Task: estimate the r²SCAN result for Hf₂N₂Po (P2₁/m) (remark: another defect is cheaper).
Answer: lowest formation energy of an A_B + B_A antisite defect pair 10.04 eV

Q: What does r²SCAN give for Mn₂₃B₂C₄ (Imm2)?
A: The lowest formation energy of an A_B + B_A antisite defect pair is 2.63 eV.

Q: What does r²SCAN give for NbPtAl (Cmcm)?
A: The lowest formation energy of an A_B + B_A antisite defect pair is 0.30 eV.

Q: What does r2SCAN+rVV10 give for Ba₂ThSn₂P₄ (P3̄m1) (elements: metals)?
A: The lowest formation energy of an A_B + B_A antisite defect pair is 1.07 eV.

Task: estimate the r²SCAN result for Lu₂NiSi₆ (Cmmm) (elements: metals).
Answer: lowest formation energy of an A_B + B_A antisite defect pair 2.43 eV

Q: What does r²SCAN give for SmRuGe (P4/nmm) (elements: metals)?
A: The lowest formation energy of an A_B + B_A antisite defect pair is 3.34 eV.

Task: estimate the r2SCAN+rVV10 result for Ag₂SnTe₂S (Cmc2₁).
Answer: lowest formation energy of an A_B + B_A antisite defect pair 1.23 eV

Task: estimate the r²SCAN result for Sr2La2O5 (R-3m) (elements: metals).
Answer: lowest formation energy of an A_B + B_A antisite defect pair 0.40 eV

Task: estimate the r²SCAN result for La3Cu5 (Cmcm) (elements: metals) (remark: another defect is cheaper).
Answer: lowest formation energy of an A_B + B_A antisite defect pair 2.30 eV

Task: estimate the r²SCAN result for Mg4As2Se (Fd-3m) (elements: metals).
Answer: lowest formation energy of an A_B + B_A antisite defect pair 5.28 eV

Q: What does r²SCAN give for RhAl (Pnma)?
A: The lowest formation energy of an A_B + B_A antisite defect pair is 1.66 eV.

Q: What does r²SCAN give for AgBO2 (Cc)?
A: The lowest formation energy of an A_B + B_A antisite defect pair is 2.42 eV.

Task: estimate the r²SCAN result for τ-MnAl (P4/mmm) (elements: metals).
Answer: lowest formation energy of an A_B + B_A antisite defect pair 1.11 eV

Task: estimate the r2SCAN+rVV10 result for Ag₃TaSe₄ (P4̄3m) (elements: metals).
Answer: lowest formation energy of an A_B + B_A antisite defect pair 2.81 eV

Task: estimate the r²SCAN result for Mn₃ZnC (Pm3̄m) (elements: metals).
Answer: lowest formation energy of an A_B + B_A antisite defect pair 1.30 eV

Q: What does r2SCAN+rVV10 give for Mg4TeSe3 (R-3m) (elements: metals)?
A: The lowest formation energy of an A_B + B_A antisite defect pair is 7.27 eV.

Q: What does r²SCAN give for Hf₂N₂Te (P6₃/mmc) (elements: metals) (remark: another defect is cheaper)?
A: The lowest formation energy of an A_B + B_A antisite defect pair is 9.93 eV.

Task: estimate the r2SCAN+rVV10 result for RbNbTe2 (P63/mmc) (elements: metals).
Answer: lowest formation energy of an A_B + B_A antisite defect pair 3.39 eV

Q: What does r²SCAN give for MoCoSi (Pnma) (elements: metals)?
A: The lowest formation energy of an A_B + B_A antisite defect pair is 2.07 eV.

Q: What does r2SCAN+rVV10 give for KBiTe₂ (R3̄m) (elements: metals)?
A: The lowest formation energy of an A_B + B_A antisite defect pair is 1.32 eV.

Task: estimate the r²SCAN result for RaCu₂ThS₄ (C2/m) (elements: metals).
Answer: lowest formation energy of an A_B + B_A antisite defect pair 3.13 eV

Task: estimate the r²SCAN result for RuAsP (Pmn2₁) (elements: metals).
Answer: lowest formation energy of an A_B + B_A antisite defect pair 5.74 eV

Q: What does r²SCAN give for Ca₂Ni₉Zn₈ (R3̄m) (elements: metals)?
A: The lowest formation energy of an A_B + B_A antisite defect pair is 0.23 eV.

Task: estimate the r²SCAN result for ThAgAsO (Cmme) (remark: another defect is cheaper).
Answer: lowest formation energy of an A_B + B_A antisite defect pair 2.84 eV

Task: estimate the r²SCAN result for C15 ThIr₂ (elements: metals).
Answer: lowest formation energy of an A_B + B_A antisite defect pair 3.46 eV

Q: What does r²SCAN give for Co₂ZrGe (Pnma)?
A: The lowest formation energy of an A_B + B_A antisite defect pair is 1.21 eV.

Task: estimate the r²SCAN result for α-ZrSi (Pnma) (elements: metals).
Answer: lowest formation energy of an A_B + B_A antisite defect pair 5.68 eV

Task: estimate the r²SCAN result for FeSiB (C2/m).
Answer: lowest formation energy of an A_B + B_A antisite defect pair 1.69 eV

Q: What does r²SCAN give for Sr₃Mg₄Si₄ (I4/mmm) (elements: metals)?
A: The lowest formation energy of an A_B + B_A antisite defect pair is 2.24 eV.

Task: estimate the r²SCAN result for Sr2Bi (I4/mmm) (elements: metals).
Answer: lowest formation energy of an A_B + B_A antisite defect pair 3.46 eV

Q: What does r²SCAN give for Tb₄Ru₇Si₆ (Im3̄m) (elements: metals)?
A: The lowest formation energy of an A_B + B_A antisite defect pair is 1.37 eV.

Task: estimate the r²SCAN result for TiGe (Pnma).
Answer: lowest formation energy of an A_B + B_A antisite defect pair 4.15 eV